DFT results

formula; space group; functional; remark; VPd₃–VCu₃ mixing energy (I4/mmm endmembers as reference) [meV atom⁻¹]
V₂Cu₅Pd; C222; optB86b-vdW; "not the ground state; doubtful: it includes the strain energy of another functional's geometry"; 13.84